Within LDA, monoclinic MgZnCdO<sub>3</sub> (space group No. 8) (remark: doubtful: it includes the strain energy of another functional's geometry) is found to have a MgZn<sub>2</sub>O<sub>3</sub>–MgCd<sub>2</sub>O<sub>3</sub> mixing energy (Cm endmembers as reference) of 5.855 meV/atom.